DFT results

Task: estimate the DFT-PBE result for AuAg2Cd intermetallic in P3m1, no. 156 (at the lattice parameters of AuAg2In).
Answer: average DOS within approximately ±0.2 eV of the Fermi level 0.297 states/eV per atom, mean carrier speed at the Fermi energy 11.03 10⁵ m/s, intraband plasma frequency ω_p (isotropic average) 7.726 eV, basal-plane Drude plasma energy ħω_p 7.691 eV, intraband plasma frequency ω_p (E ∥ c) 7.795 eV and orientationally averaged ρλ figure of merit 10.31 10⁻¹⁶ Ω m²

Q: What does DFT-PBE give for Al6P2NAs3 in P31m, no. 157 (at the lattice parameters of Ga6P2NAs3)?
A: The avg. NN distance r_NN is 2.233 Å and the average distance from the Al site to its first coordination shell is 2.275 Å.

Task: estimate the rigid-ion Morse (force field) result for Zn2SnGeO6 in R3, no. 146 ((0001) biaxial strain, ε = +2%).
Answer: cell volume per atom 11 Å³ per atom

Task: estimate the DFT (LDA) result for HfPtSe4 in C2/m (+2% biaxial strain in the (100) plane).
Answer: elastic strain energy 5.183 meV atom⁻¹ and mean in-plane stress σ_∥ (positive = tensile) 2.057 GPa

Q: What does DFT (r2SCAN) give for the barium calcium ruthenium oxide BaCaRu2O6 in I-42m, no. 121?
A: The magnetic moment per atom is 0.4 μ_B/atom.

Task: estimate the DFT-PBEsol result for Mn2SSe in C2/m, no. 12 (-0.8% [001] uniaxial strain).
Answer: a-axis length 6.310 Å, lattice parameter b 3.663 Å, lattice parameter c 6.292 Å, density ρ 5.358 g/cm3, avg. NN distance r_NN 2.537 Å and shortest S–neighbor distance in the first coordination shell 2.509 Å

Q: What does LAK give for the strontium hafnium iron oxide Sr2HfFeO6 in Fm-3m, no. 225?
A: The magnetic moment per atom is 0.2 μ_B/atom.

Task: estimate the DFT-PBEsol result for the tantalum vanadium oxide TaVO5 in Pm, no. 6 (P = 1.5 GPa).
Answer: harmonic average of the effective mass of holes over crystal directions 1.936 m₀

Task: estimate the DFT-PBE result for the scandium calcium sulfide Sc2CaS4 in Fd-3m, no. 227.
Answer: density ρ 2.541 g/cm3, avg. NN distance r_NN 2.622 Å, a-axis length 11.05 Å and ⟨d_NN⟩ (Sc site, 6-fold coordination) 2.614 Å

Task: estimate the AM05 result for CaCl2 (calcium chloride) in Fm-3m, no. 225 ((001) biaxial strain, ε = +2%) (remark: without LO-TO splitting).
Answer: highest Γ-point phonon frequency 192 cm⁻¹

Task: estimate the revPBE+D3(BJ) result for BaB6 (barium hexaboride) in Pm-3m, no. 221 ((111) biaxial strain, ε = -1.5%).
Answer: lowest optical phonon frequency at Γ (imaginary shown as negative) 192.6 cm⁻¹

Q: What does DFT (LDA) give for WMo intermetallic in Cmmm, no. 65?
A: The average DOS within approximately ±0.2 eV of the Fermi level is 0.544 states/eV per atom.